Calculated properties

| crystal | symmetry | case | theory | remark | result |
|---|---|---|---|---|---|
| Pt$_5$PdGe$_2$Si | Amm2, #38 | under 9 GPa pressure | PBEsol | - | electronic density of states near the Fermi level (within about 0.2 eV) 0.208 states/eV per atom |
| TaTi2Ni2Si3 | Pm | on the lattice of HfTi2Ni2Si3 | LDA | - | electronic density of states near the Fermi level (within about 0.2 eV) 0.930 states/eV per atom |
| NaPt$_2$ | Fd$\bar{3}$m, #227 | constrained to the NaAg$_2$ lattice | r2SCAN | doubtful | electronic density of states near the Fermi level (within about 0.2 eV) 0.469 states/eV per atom |
| rock-salt GaTe | Fm-3m | - | LDA | - | electronic density of states near the Fermi level (within about 0.2 eV) 0.368 states/eV per atom; Fermi-surface average of v$_F$ 12.20 10⁵ m/s; ΔE relative to P63/mmc 61.56 meV atom⁻¹ |
| PdCoOTe | R3m | - | PBEsol+U | - | electronic density of states near the Fermi level (within about 0.2 eV) 0.465 states/eV per atom; Fermi-surface average of v$_F$ 4.966 10⁵ m/s; spin polarization near E$_F$ -31.54 %; maximum spin magnetic moment on a single atom 2.504 μ_B |
| HgI | F-43m | - | LDA | - | electronic density of states near the Fermi level (within about 0.2 eV) 0.801 states/eV per atom; Fermi-surface average of v$_F$ 3.709 10⁵ m/s |
| bcc niobium | - | biaxial ε$_∥$ = -0.75%, (001) plane | PBE | - | electronic density of states near the Fermi level (within about 0.2 eV) 1.524 states/eV per atom; Fermi-surface average of v$_F$ 5.564 10⁵ m/s; strain-induced change in total energy 1.630 meV atom⁻¹; average of the two in-plane principal stresses (tension taken as positive) -1.818 GPa |
| ZrMo$_3$N$_4$ | P$\bar{3}$m1, #164 | under +3.38% shear between [1$\bar{1}$00] and [0001] | PBEsol | - | electronic density of states near the Fermi level (within about 0.2 eV) 0.383 states/eV per atom; strain-induced change in total energy 9.893 meV atom⁻¹; tangential stress 9.040 GPa |
| B2 TiCo | Pm-3m | - | PBE | doubtful | electronic density of states near the Fermi level (within about 0.2 eV) 0.904 states/eV per atom; Fermi-surface average of v$_F$ 3.395 10⁵ m/s; maximum spin magnetic moment on a single atom 0.948 μ_B |
| Y4Pd4AlBi | P4/m | +1.5% uniaxial strain along [100] | PBE | - | electronic density of states near the Fermi level (within about 0.2 eV) 0.581 states/eV per atom; uniaxial stress (tension positive) 1.119 GPa |
| L21 FeCo$_2$Ge | - | under 10 GPa pressure | PBE | doubtful | electronic density of states near the Fermi level (within about 0.2 eV) 0.841 states/eV per atom; spin polarization near E$_F$ -55.31 % |
| β-cobalt aluminide | - | - | r2SCAN | - | electronic density of states near the Fermi level (within about 0.2 eV) 0.379 states/eV per atom; Fermi-surface average of v$_F$ 3.442 10⁵ m/s; spin polarization near E$_F$ 56.66 %; maximum spin magnetic moment on a single atom 0.149 μ_B |
| Al2Cu | P-3m1 | +1.5% biaxial strain in the (11-20) plane | LDA | - | electronic density of states near the Fermi level (within about 0.2 eV) 0.245 states/eV per atom; Fermi-surface average of v$_F$ 10.31 10⁵ m/s |
| TiNiZn2 | P4/mmm | - | r2SCAN | - | electronic density of states near the Fermi level (within about 0.2 eV) 0.799 states/eV per atom; Fermi-surface average of v$_F$ 3.570 10⁵ m/s |
| NiSi | Pmmn | +3.6% uniaxial strain along [010] | PBE | - | electronic density of states near the Fermi level (within about 0.2 eV) 0.287 states/eV per atom; Fermi-surface average of v$_F$ 5.610 10⁵ m/s; strain-induced change in total energy 2.960 meV atom⁻¹; uniaxial stress (tension positive) 2.643 GPa |
| AuCu$_3$In$_4$ | P3m1, #156 | - | LDA | - | electronic density of states near the Fermi level (within about 0.2 eV) 0.356 states/eV per atom |
| IrPtSi$_2$ | P2$_1$/m, #11 | ε$_{biax}$ = +2% in the (010) plane, all other strains zero | LDA | - | electronic density of states near the Fermi level (within about 0.2 eV) 0.162 states/eV per atom; strain-induced change in total energy 18.53 meV atom⁻¹; average of the two in-plane principal stresses (tension taken as positive) 9.833 GPa |
| FePtPdNi | Pmmm, #47 | ε$_{biax}$ = +1.5% in the (010) plane, all other strains zero | LAK | - | electronic density of states near the Fermi level (within about 0.2 eV) 0.542 states/eV per atom; Fermi-surface average of v$_F$ 4.213 10⁵ m/s; spin polarization near E$_F$ -61.73 %; maximum spin magnetic moment on a single atom 3.503 μ_B |
| NbOS | Cmmm | - | PBE | - | electronic density of states near the Fermi level (within about 0.2 eV) 0.537 states/eV per atom |
| ordered Si$_{0.5}$Sn$_{0.5}$ | Pmma, #51 | biaxial ε$_∥$ = +1.5%, (001) plane | r2SCAN | doubtful | electronic density of states near the Fermi level (within about 0.2 eV) 0.035 states/eV per atom |
| Ir$_3$Pb$_2$Se$_2$ | R$\bar{3}$m, #166 | - | r2SCAN | - | electronic density of states near the Fermi level (within about 0.2 eV) 0.268 states/eV per atom; arithmetic mean of the Voigt and Reuss shear moduli 44.80 GPa; Hill-averaged Young's modulus 115.9 GPa; elastic constant C$_{11}$ 184.4 GPa; elastic constant C$_{12}$ 81.71 GPa; elastic constant C$_{13}$ 61.31 GPa |
| TaCoNiSi$_2$ | I$\bar{4}$m2, #119 | constrained to the HfCoNiSi$_2$ lattice | PBE | - | electronic density of states near the Fermi level (within about 0.2 eV) 0.610 states/eV per atom; spin polarization near E$_F$ -8.28 %; maximum spin magnetic moment on a single atom 0.475 μ_B |
| Mg$_2$ScPO$_2$ | I4/mmm, #139 | under 8 GPa pressure | PBEsol | - | electronic density of states near the Fermi level (within about 0.2 eV) 0.018 states/eV per atom |
| titanium disulfide | P$\bar{3}$m1, #164 | biaxial ε$_∥$ = +1.2%, (0001) plane | LDA (VWN) | doubtful | electronic density of states near the Fermi level (within about 0.2 eV) 0.193 states/eV per atom |
| SnSSe | R3m, #160 | constrained to the WSSe lattice | vdW-DF-C09 | - | electronic density of states near the Fermi level (within about 0.2 eV) 0.635 states/eV per atom; Fermi-surface average of v$_F$ 7.390 10⁵ m/s |
| GeHg2SnO5 | P3m1 | at 3 GPa | PBE+D3(BJ) | - | electronic density of states near the Fermi level (within about 0.2 eV) 0.191 states/eV per atom |
| GeGa$_2$Te$_4$ | R$\bar{3}$m, #166 | +1.5% uniaxial deformation along [0001] | optB86b-vdW | - | electronic density of states near the Fermi level (within about 0.2 eV) 0.388 states/eV per atom |
| CdSnSSe | P4/mmm, #123 | under 1 GPa pressure | PBE | - | electronic density of states near the Fermi level (within about 0.2 eV) 0.183 states/eV per atom; Fermi-surface average of v$_F$ 7.312 10⁵ m/s |
| cubic Laves phase Mg$_2$La | - | - | r2SCAN | - | electronic density of states near the Fermi level (within about 0.2 eV) 0.784 states/eV per atom |
| Cd$_2$BiCl | R3m, #160 | - | RPBE | - | electronic density of states near the Fermi level (within about 0.2 eV) 0.185 states/eV per atom; Fermi-surface average of v$_F$ 2.977 10⁵ m/s |
| Hf$_2$ZrAl | Pmm2, #25 | biaxial ε$_∥$ = -1.6%, (010) plane | PBE | - | electronic density of states near the Fermi level (within about 0.2 eV) 0.859 states/eV per atom; Fermi-surface average of v$_F$ 2.639 10⁵ m/s; strain-induced change in total energy 5.898 meV atom⁻¹; average of the two in-plane principal stresses (tension taken as positive) -2.896 GPa |
| rock-salt SnSb | Fm-3m | - | WC | doubtful: the k-mesh, or the interpolation on it, may be too coarse | electronic density of states near the Fermi level (within about 0.2 eV) 0.482 states/eV per atom; Fermi-surface average of v$_F$ 13.03 10⁵ m/s |